DFT (PBE) gives the (11-20) surface of ZrTaN2 [P-6m2] (d_slab = 7.7 Å) a D(E) averaged from about 0.2 eV below to about 0.2 eV above EF of 0.596 states/eV per atom.

HSE06@PBE predicts that Pb substituting for Tl in TlPF6 [R-3m] (1 in 4) has a calculated largest energy gap near the Fermi level of 5.271 eV, a calculated E_gap (HOMO-LUMO) of 1.107 eV, a cell spin magnetic moment of 1 μB and a highest spin moment of any atom of 0.259 μB.

HSE06 hybrid DFT predicts that rock-salt PbTe [Fm-3m] has a calculated smallest valence-to-conduction band gap at the same k-point of 1.051 eV. In experiments on PbTe (Fm-3m), the smallest direct gap is 0.32 eV (rocksalt, 300 K, direct).

HSE06 hybrid DFT predicts that a sheet of Mo3WS8 has an electron affinity (EA) of 3.94 eV.

DFT (PBE) gives the (11-20) surface of SnSiGe2 [R3m] (hydrogen-terminated film, 6.3 Å thick) a slab thickness between the outermost non-H nuclei of 4.323 Å and a d_min (non-H atoms only) of 2.417 Å.

r2SCAN meta-GGA predicts that MoGaAs [I4mm] has a D(E) averaged from about 0.4 eV below to about 0.4 eV above EF of 0.220 states/eV per atom.

r2SCAN+SOC predicts that a neutral carbon interstitial defect in Nb3Sb [P42/mmc] ((001)-oriented, in-plane biaxial strain of -2.4%, supercell size 32 atoms) has a D(E) averaged from about 0.4 eV below to about 0.4 eV above EF of 0.433 states/eV per atom.

DFT-LDA predicts that the (110) surface of FeCo2Ni [P4/mmm] (6.9 Å film) (remark: doubtful: it includes the strain energy of another functional's geometry) has a surface formation energy of 3.30 J m⁻².

MACE-MPA-0 (machine-learned potential) predicts that a neutral missing zinc atom (site 2 of 2) in HgZn2S3 [P63mc] (36-atom simulation cell, with respect to the elemental phases) has an energy of formation of 3.31 eV.

HSE06 hybrid DFT gives Hf3ZrSe8 [P-3m1] a calculated largest energy gap near the Fermi level of 0.796 eV and a calculated E_gap (HOMO-LUMO) of 0.796 eV.

MACE-MPA-0 (machine-learned potential) gives the (111) surface of Mg3Cd [Pm-3m] (d_slab = 7.6 Å) a surface formation energy of 0.53 J m⁻².

DFT (PBE) predicts that TaW [Pm-3m] has a transverse acoustic velocity vT in polycrystalline form of 2.052 km/s and a Debye temperature from elastic wave velocities of 267.2 K.